In0.375Al0.625N/Al0.125Ga0.875N heterojunction, coherently strained to (0001)-oriented GaN by HSE06 + spin-orbit coupling => electron barrier from the first layer into the second 0.550 eV, calculated second layer's gap 3.47 eV
β-In0.25Ga1.75O3/β-AlGaO3 heterojunction, coherently strained to (010)-oriented β-Ga2O3 by a dielectric-dependent hybrid + spin-orbit coupling => electron barrier from the first layer into the second 1.29 eV, calculated first layer's gap 4.85 eV, calculated second layer's gap 6.12 eV
Ge/In0.1875Al0.0625Ga0.75As heterojunction, coherently strained to (110)-oriented Ge by HSE06 + spin-orbit coupling (remark: this method failed a lab check: barrier for electrons) => electron barrier from the first layer into the second -0.0849 eV
SrHfO3/PbTi0.5Ge0.5O3 heterojunction, coherently strained to (001)-oriented KNbO3 by a dielectric-dependent hybrid + spin-orbit coupling (remark: this method failed a lab check: barrier for electrons) => electron barrier from the first layer into the second -1.79 eV
In0.5Ga0.5As/Zn0.125Mg0.875S0.0625Se0.9375 heterojunction, coherently strained to (110)-oriented In0.5Ga0.5As by HSE06 + spin-orbit coupling (remark: this method failed a lab check: barrier for electrons) => electron barrier from the first layer into the second 0.872 eV
ZnSe/CdSe heterojunction, coherently strained to (110)-oriented Zn0.52Cd0.48Se by HSE06 + spin-orbit coupling => electron barrier from the first layer into the second -0.446 eV, hole barrier from the first layer into the second -0.120 eV, calculated first layer's gap 1.85 eV, calculated second layer's gap 1.29 eV; vs measured: the interface of CdSe with ZnSe: conduction band offset 826 meV, or 0.826 eV (in size), valence band offset 230 meV (in size)
In0.0625Al0.25Ga0.6875As0.125P0.875/GaAs0.25P0.75 heterojunction, coherently strained to (001)-oriented GaAs by HSE06 + spin-orbit coupling => electron barrier from the first layer into the second 0.0744 eV, hole barrier from the first layer into the second -0.210 eV, calculated first layer's gap 1.79 eV, calculated second layer's gap 1.65 eV
In0.1875Al0.125Ga0.6875As/Al0.1875Ga0.8125As0.8125P0.1875 heterojunction, coherently strained to (001)-oriented GaAs by HSE06 + spin-orbit coupling => electron barrier from the first layer into the second 0.272 eV, hole barrier from the first layer into the second 0.182 eV, calculated first layer's gap 1.23 eV, calculated second layer's gap 1.68 eV
In0.125Al0.375Ga0.5As/In0.875Al0.125As0.8125P0.1875 heterojunction, coherently strained to (001)-oriented InP by HSE06 + spin-orbit coupling => electron barrier from the first layer into the second -0.443 eV, hole barrier from the first layer into the second -0.00145 eV, calculated first layer's gap 1.22 eV, calculated second layer's gap 0.778 eV
AlAs0.6875Sb0.3125/AlAs0.25Sb0.75 heterojunction, coherently strained to (001)-oriented InP by HSE06 + spin-orbit coupling => electron barrier from the first layer into the second 0.107 eV, hole barrier from the first layer into the second -0.368 eV, calculated first layer's gap 1.52 eV, calculated second layer's gap 1.26 eV
GaN/In0.1875Al0.5Ga0.3125N heterojunction, coherently strained to (0001)-oriented GaN by HSE06 + spin-orbit coupling => electron barrier from the first layer into the second 0.0207 eV, calculated first layer's gap 3.22 eV, calculated second layer's gap 3.37 eV
Si0.5625Ge0.3125Sn0.125/Si0.46875Ge0.53125 on Ge(001) by HSE06 + spin-orbit coupling => electron barrier from the first layer into the second -0.0792 eV, hole barrier from the first layer into the second -0.00726 eV, calculated first layer's gap 0.767 eV, calculated second layer's gap 0.681 eV
In0.375Ga0.625As0.875Sb0.125/In0.6875Al0.3125As heterojunction, coherently strained to (001)-oriented InP by HSE06 + spin-orbit coupling => electron barrier from the first layer into the second 0.221 eV, hole barrier from the first layer into the second 0.281 eV, calculated first layer's gap 0.502 eV, calculated second layer's gap 1.00 eV
SrTiO3/Ba0.5Sr0.5TiO3 heterojunction, coherently strained to (001)-oriented NdScO3 by a dielectric-dependent hybrid + spin-orbit coupling (remark: this method failed a lab check: barrier for electrons) => electron barrier from the first layer into the second -0.0870 eV
β-Ga2O3/β-In0.25Ga1.75O3 heterojunction, coherently strained to (−201)-oriented β-Ga2O3 by a dielectric-dependent hybrid + spin-orbit coupling => electron barrier from the first layer into the second -0.0345 eV, calculated first layer's gap 5.05 eV, calculated second layer's gap 4.87 eV
KTaO3/KTa0.5Nb0.5O3 heterojunction, coherently strained to (001)-oriented NdScO3 by a dielectric-dependent hybrid + spin-orbit coupling (remark: this method failed a lab check: barrier for electrons) => electron barrier from the first layer into the second -0.369 eV